Simulation summary

HSE06 ΔSCF on r2SCAN geometries run on amorphous gallium-zinc oxide (1:1 Ga:Zn), Ga atom (neighbours O at 1.86, 1.86, 1.88 and 2.04 Å; H at 1.77 Å; nearest metal Ga at 2.79 Å; 1.77 Å from the defect) at an O vacancy holding two H (charge +2; as one H on metal and a hydroxyl; the missing O was bonded to 2 Ga and 1 Zn; nearest metals Ga at 1.7 Å, Ga at 1.9 Å, Zn at 2.3 Å, Zn at 2.7 Å and Ga at 3.4 Å) (remark: not checked against measurements; a learned potential made the glass; without the cell's charged background, about 0.2 eV higher per unit of positive charge) finished: Ga 2p core-level binding energy shift relative to the Ga average in the defect-free film = 0.42 eV
HSE06 ΔSCF on r2SCAN geometries run on amorphous gallium-zinc oxide (1:2 Ga:Zn), Ga atom (with a share of the trapped electrons; neighbours O at 1.84, 1.88 and 2.14 Å; nearest metal Ga at 2.56 Å; 1.49 Å from the defect) at an O vacancy holding one H (charge -1; as H on metal; the missing O was bonded to 3 Ga; nearest metals Ga at 1.5 Å, Ga at 1.9 Å, Ga at 2.0 Å, Zn at 2.5 Å and Zn at 3.4 Å) (remark: not checked against measurements; a learned potential made the glass; it may ionize in a larger cell; metals trap two of the electrons, and in HSE06 such forms are almost never as stable as charge +1; without the cell's charged background, about 0.2 eV higher per unit of positive charge) finished: Ga 2p core-level binding energy shift relative to the Ga average in the defect-free film = -1.18 eV
LAK ΔSCF on r2SCAN geometries run on a-Ga₂O₃, Ga atom (with a share of the trapped electrons; neighbours O at 1.88, 1.94 and 1.94 Å; nearest metal Ga at 2.41 Å; 3.41 Å from the defect) at interstitial H (charge -1; as a hydroxyl; nearest metals Ga at 2.4 Å, Ga at 2.5 Å, Ga at 2.7 Å, Ga at 3.3 Å and Ga at 3.3 Å) (remark: not checked against measurements; a learned potential made the glass; metals trap two of the electrons; includes a lasting rearrangement of the glass; without the cell's charged background, about 0.2 eV higher per unit of positive charge) finished: Ga 2p core-level binding energy shift relative to the Ga average in the defect-free film = -0.80 eV